Calculated properties

We ran r2SCAN on Ni3Pt in No. 65 and found that its 3d-projected local density of states at the Fermi level per eV per nickel atom is 1.35 and its 5d-projected local density of states at the Fermi level per eV per platinum atom is 0.50. We ran r2SCAN on Co6Sn4B in P63/mmc and found that its 3d-projected local density of states at the Fermi level per eV per cobalt atom is 0.55, its 5s-projected local density of states at the Fermi level per eV per tin atom is 0.017, its 5p-projected local density of states at the Fermi level per eV per tin atom is 0.12 and its 2p-projected local density of states at the Fermi level per eV per boron atom is 0.055. When HfMoZn4 in No. 216 is calculated with r2SCAN, the 5d-projected local density of states at the Fermi level per eV per hafnium atom is 0.35, the 4d-projected local density of states at the Fermi level per eV per molybdenum atom is 1.32 and the 3d-projected local density of states at the Fermi level per eV per zinc atom is 0.013. When NiSnS in No. 29 is calculated with r2SCAN, the 3d-projected local density of states at the Fermi level per eV per nickel atom is 0.15, the 5s-projected local density of states at the Fermi level per eV per tin atom is 0.019, the 5p-projected local density of states at the Fermi level per eV per tin atom is 0.042 and the 3p-projected local density of states at the Fermi level per eV per sulfur atom is 0.073. We ran r2SCAN on Ca2MgPd3Sb4 in P-4m2 and found that its 3d-projected local density of states at the Fermi level per eV per calcium atom is 0.19, its 4d-projected local density of states at the Fermi level per eV per palladium atom is 0.35, its 5s-projected local density of states at the Fermi level per eV per antimony atom is 0.058 and its 5p-projected local density of states at the Fermi level per eV per antimony atom is 0.47. When LaRuB2 in No. 63 is calculated with r2SCAN, the 5d-projected local density of states at the Fermi level per eV per lanthanum atom is 0.43, the 4f-projected local density of states at the Fermi level per eV per lanthanum atom is 0.088, the 4d-projected local density of states at the Fermi level per eV per ruthenium atom is 0.74 and the 2p-projected local density of states at the Fermi level per eV per boron atom is 0.13. We ran r2SCAN on ScAuAs2 in No. 129 and found that its 3d-projected local density of states at the Fermi level per eV per scandium atom is 0.27, its 5d-projected local density of states at the Fermi level per eV per gold atom is 0.10, its 4s-projected local density of states at the Fermi level per eV per arsenic atom is 0.025 and its 4p-projected local density of states at the Fermi level per eV per arsenic atom is 0.40. We ran r2SCAN+U on Ni2PaTeO8 in No. 65 and found that its 3d-projected local density of states at the Fermi level per eV per nickel atom is 0.27, its 6d-projected local density of states at the Fermi level per eV per protactinium atom is 0.014, its 5f-projected local density of states at the Fermi level per eV per protactinium atom is 0.22, its 5s-projected local density of states at the Fermi level per eV per tellurium atom is 0.002, its 5p-projected local density of states at the Fermi level per eV per tellurium atom is 0.007 and its 2p-projected local density of states at the Fermi level per eV per oxygen atom is 0.24. When TaPd3Au4 in No. 12 is calculated with r2SCAN, the 5d-projected local density of states at the Fermi level per eV per tantalum atom is 1.44, the 4d-projected local density of states at the Fermi level per eV per palladium atom is 0.27 and the 5d-projected local density of states at the Fermi level per eV per gold atom is 0.12. When ScAuZn4 in No. 191 is calculated with r2SCAN, the 3d-projected local density of states at the Fermi level per eV per scandium atom is 0.70, the 5d-projected local density of states at the Fermi level per eV per gold atom is 0.072 and the 3d-projected local density of states at the Fermi level per eV per zinc atom is 0.006. We ran r2SCAN on SrRhIrGa2 in No. 119 and found that its 4d-projected local density of states at the Fermi level per eV per strontium atom is 0.14, its 4d-projected local density of states at the Fermi level per eV per rhodium atom is 0.11, its 5d-projected local density of states at the Fermi level per eV per iridium atom is 0.15, its 4s-projected local density of states at the Fermi level per eV per gallium atom is 0.029 and its 4p-projected local density of states at the Fermi level per eV per gallium atom is 0.24. When Zr2TiAuC in No. 123 is calculated with r2SCAN, the 4d-projected local density of states at the Fermi level per eV per zirconium atom is 0.47, the 3d-projected local density of states at the Fermi level per eV per titanium atom is 0.80, the 5d-projected local density of states at the Fermi level per eV per gold atom is 0.12 and the 2p-projected local density of states at the Fermi level per eV per carbon atom is 0.050.